First-principles data

* decomposition of chemisorbed or physisorbed CH2CHCC to surface-bound CHCHCC and H on Si/Ti-terminated Ti5Si3(0001): RPBE//rev-vdW-DF2 (remark: the program warned about an electronic state) activation barrier from the adsorbed reactant 1.17 eV
* dissociation of adsorbed CH3OH into adsorbed CH2OH and H on the Rh(211) surface precovered with 1.7 MeCp ligands per nm², supercell area of 1.78 nm²: r2SCAN+rVV10//rev-vdW-DF2 (remark: the same calculation in rev-vdW-DF2 missed its lab check on clean surfaces' barriers; the layer has a lower arrangement that the search missed; the slab's lower magnetic state isn't used) activation barrier from the adsorbed reactant 0.51 eV, reverse activation barrier from the separately adsorbed products 0.96 eV
* the reaction CH3NH2* → CH3* + NH2* on Al/Cu-terminated η2-CuAl(001) (axes b < c < a): r2SCAN+rVV10//rev-vdW-DF2 (remark: the same calculation in rev-vdW-DF2 missed its lab check) activation barrier from the adsorbed reactant 2.05 eV, energy of the transition state relative to the gas-phase reactant 0.59 eV
* elementary step cyclo[C(CH3)(SiH)CHCHCHCH]* → cyclo[C(CH3)(Si)CHCHCHCH]* + H* on Si-terminated HfSi (210), axes b < c < a: optB88-vdW//rev-vdW-DF2 (remark: the same calculation in rev-vdW-DF2 missed its lab check) activation barrier from the adsorbed reactant 0.63 eV
* the reaction Mo(C6H6)2* → Mo(cyclo[CCHCHCHCHCH])(C6H6)* + H* on Si-terminated tetragonal MoSi2(112) precovered with 4.8 I per nm², 1.65 nm² cell: r2SCAN+rVV10//rev-vdW-DF2 (remark: the same calculation in rev-vdW-DF2 missed its lab check on clean surfaces' barriers; includes a transfer of charge that depends on the cell, and is probably overstated; the surface itself rearranges; the layer rearranges into a higher form than its reference, and a lower one may exist; only an estimate, as no saddle converged) activation barrier from the adsorbed reactant 1.24 eV
* reaction chd* → cyclo[CH2CHCHCHCHCH]* + H* on Mo(110) precovered with 2.3 (EtCp) per nm², 1.75 nm² cell, chd: 1,3-cyclohexadiene: optB88-vdW//rev-vdW-DF2 (remark: the same calculation in rev-vdW-DF2 missed its lab check on clean surfaces' barriers) activation barrier from the adsorbed reactant 0.22 eV
* cleavage of chlorine from surface-bound AlH(CH3)Cl, with AlH(CH3) and Cl both staying adsorbed, on NiAl(100) terminated by aluminum: r2SCAN+rVV10//rev-vdW-DF2 (remark: the same calculation in rev-vdW-DF2 missed its lab check) activation barrier from the adsorbed reactant 0.22 eV, energy of the transition state relative to the gas-phase reactant -2.55 eV
* the reaction TaI5* → TaI4* + I* on Al-terminated Al3Ta(110) precovered with 7.2 CH3 per nm², 1.4 nm² cell: optB88-vdW//rev-vdW-DF2 (remark: the same calculation in rev-vdW-DF2 missed its lab check on clean surfaces' barriers; the layer has a lower arrangement that the search missed; the layer rearranges into a higher form than its reference, and a lower one may exist; only an estimate, as no saddle converged) activation barrier from the adsorbed reactant 0.28 eV
* the reaction Co(CO)3(NO)* → Co(CO)3* + NO* on Si-terminated CoSi2(111) precovered with 5.4 Co per nm², 1.12 nm² cell: optB88-vdW//rev-vdW-DF2 (remark: the same calculation in rev-vdW-DF2 missed its lab check on clean surfaces' barriers; an adsorbed state may be short-lived; it may split as it lands) activation barrier from the adsorbed reactant 0.76 eV
* the reaction Al(MeCp)(CH3)* → Al(MeCp)* + CH3* on Al-terminated D023-ZrAl3(110): optB88-vdW//rev-vdW-DF2 (remark: the same calculation in rev-vdW-DF2 missed its lab check) activation barrier from the adsorbed reactant 0.12 eV
* the reaction Si2H6* → 2 SiH3* on Si-terminated NiSi2(111) precovered with 15.6 Ni per nm², 1.15 nm² cell: optB88-vdW//rev-vdW-DF2 (remark: the same calculation in rev-vdW-DF2 missed its lab check on clean surfaces' barriers; the surface itself rearranges; an adsorbate has partly split) activation barrier from the adsorbed reactant 0.44 eV
* SiI2OCH(CH3)2* decomposition to SiIOCH(CH3)2* + I* on the Si termination of C49-TiSi2(021) in the a < c < b cell setting: r2SCAN+rVV10//rev-vdW-DF2 (remark: the same calculation in rev-vdW-DF2 missed its lab check; the saddle is mainly another motion than the bond's breaking) activation barrier from the adsorbed reactant 0.15 eV
* reaction Ru(dmbd)(CO)3* → Ru(dmbd)(CO)2* + CO* on Ru(10-15), dmbd: 2,3-dimethylbutadiene: optB88-vdW//rev-vdW-DF2 (remark: the same calculation in rev-vdW-DF2 missed its lab check; an earlier saddle may be higher; it probably has a faster way to split) activation barrier from the adsorbed reactant 0.09 eV, energy of the transition state relative to the gas-phase reactant -4.58 eV
* reaction SiH2Cl2* → SiHCl2* + H* on Co/Si-terminated CoSi(100) precovered with 1.9 (EtCp) per nm², supercell area of 1.56 nm²: r2SCAN+rVV10//rev-vdW-DF2 (remark: the same calculation in rev-vdW-DF2 missed its lab check on clean surfaces' barriers; it may split as it lands; the slab's lower magnetic state isn't used) activation barrier from the adsorbed reactant 0.27 eV
* dissociation step HCp(ad) → Cp(ad) + H(ad) on the Al/Ru termination of RuAl(110): optB88-vdW//rev-vdW-DF2 (remark: the same calculation in rev-vdW-DF2 missed its lab check) activation barrier from the adsorbed reactant 0.61 eV, energy of the transition state relative to the gas-phase reactant -1.34 eV
* reaction Sc(Me-amd)Cp2* → Sc(CH3NC(CH3)NCH2)Cp2* + H* on Al/Sc-terminated Al3Sc(111) precovered with 2.0 (Cp) per nm², 2.03 nm² cell, Me-amd: N,N'-dimethylacetamidinate: optB88-vdW//rev-vdW-DF2 (remark: the same calculation in rev-vdW-DF2 missed its lab check on clean surfaces' barriers) activation barrier from the adsorbed reactant 1.14 eV, energy of the transition state less that on the clean surface, both relative to the gas -0.07 eV
* loss of one H atom from adsorbed NH2 to the Ir(100) surface, leaving NH* and H*: RPBE//rev-vdW-DF2 activation barrier from the adsorbed reactant 1.34 eV
* the reaction Cu(hfac)(vtms)* → Cu(CF3C(O)CC(CF3)O)(vtms)* + H* on Cu(111), hfac: hexafluoroacetylacetonate, vtms: vinyltrimethylsilane, SiC5H12: RPBE//rev-vdW-DF2 (remark: the reactant is unbound in this method, so this means little) activation barrier from the adsorbed reactant 2.83 eV
* cleavage of oxygen from surface-bound CH3C(O)CHC(CH2)O, with CH3CCHC(CH2)O and O both staying adsorbed, on Ni2Al3(10-11) terminated by aluminum: rev-vdW-DF2 (remark: this method missed its lab check) activation barrier from the adsorbed reactant 0.50 eV
* the reaction WOF* → WF* + O* on Si-terminated tetragonal WSi2(112) precovered with 9.6 F per nm², 1.24 nm² cell: r2SCAN+rVV10//rev-vdW-DF2 (remark: the same calculation in rev-vdW-DF2 missed its lab check on clean surfaces' barriers; the surface itself rearranges; the layer rearranges into a higher form than its reference, and a lower one may exist; the barrier may be too high, as the path starts above the reactants' lowest state; may include a further rebuilding of the surface) activation barrier from the adsorbed reactant 1.65 eV
* IrCl(CO)3* → Ir(CO)3* + Cl* on H-precovered Al/Ir-terminated IrAl(110) (7.8 H/nm²), supercell area of 1.02 nm²: rev-vdW-DF2 (remark: this method missed its lab check on clean surfaces' barriers; a bond is so stretched that an adsorbate may be little more than its pieces; an adsorbed state may be short-lived) activation barrier from the adsorbed reactant 0.26 eV
* decomposition of chemisorbed or physisorbed CH2CCH to surface-bound CHCCH and H on N/Ti-terminated TiN(100): optB88-vdW//rev-vdW-DF2 (remark: the same calculation in rev-vdW-DF2 missed its lab check) activation barrier from the adsorbed reactant 1.97 eV
* elementary step CF2C(O)CC(CF3)O* → CF3C(O)CC(CF)O* + F* on the Al/Cu-terminated θ-CuAl2(101) surface: r2SCAN+rVV10//rev-vdW-DF2 (remark: the same calculation in rev-vdW-DF2 missed its lab check; the surface itself rearranges) activation barrier from the adsorbed reactant 0.50 eV
* reaction Ni(dmap)2* → Ni(CH3N(CH3)CH2C(CH3)O)(dmap)* + H* on Ni/Si-terminated NiSi(111), dmap: 1-dimethylamino-2-propoxide: RPBE//rev-vdW-DF2 activation barrier from the adsorbed reactant 2.04 eV, energy of the transition state relative to the gas-phase reactant -0.68 eV
* the reaction N(CH3)2* → CH3NCH2* + H* on Si-terminated NbSi2(10-12) precovered with 5.9 N per nm², 1.53 nm² cell: rev-vdW-DF2 (remark: this method missed its lab check on clean surfaces' barriers; the surface itself rearranges; the layer has a lower arrangement that the search missed; the barrier may be too low, as DFT didn't follow the whole path) activation barrier from the adsorbed reactant 1.33 eV
* the reaction Hf(MeCp)* → Hf* + (MeCp)* on Hf/N-terminated HfN(100): rev-vdW-DF2 (remark: this method missed its lab check; DFT didn't follow the whole path) activation barrier from the adsorbed reactant 1.26 eV
* reaction AlH2(iPr-amd)* → AlH2* + iPr-amd* on Co(0001), iPr-amd: N,N'-diisopropylacetamidinate: r2SCAN+rVV10//rev-vdW-DF2 (remark: the same calculation in rev-vdW-DF2 missed its lab check; its magnetic state may differ from rev-vdW-DF2's; only an estimate, as no saddle converged; a reactant or product has no intact minimum; further bonds break past the saddle) activation barrier from the adsorbed reactant 1.41 eV, energy of the transition state relative to the gas-phase reactant -0.97 eV
* the reaction Zn(C2H5)2Cl* → Zn(C2H5)Cl* + C2H5* on W(110): r2SCAN+rVV10//rev-vdW-DF2 (remark: the same calculation in rev-vdW-DF2 missed its lab check; a bond is so stretched that an adsorbate may be little more than its pieces; the path may not begin at the reactant's pose; a reactant or product has no intact minimum; further bonds break past the saddle) activation barrier from the adsorbed reactant 0.01 eV
* loss of one H atom from adsorbed CH3NH2 to the Pt(111) surface, leaving CH3NH* and H*: RPBE//rev-vdW-DF2 activation barrier from the adsorbed reactant 1.35 eV, energy of the transition state relative to the gas-phase reactant 0.70 eV
* reaction Zr(MeCp)(CH3)* → Zr(MeCp)* + CH3* on Si-terminated ZrSi2(021) (axes c < a < b): RPBE//rev-vdW-DF2 activation barrier from the adsorbed reactant 0.11 eV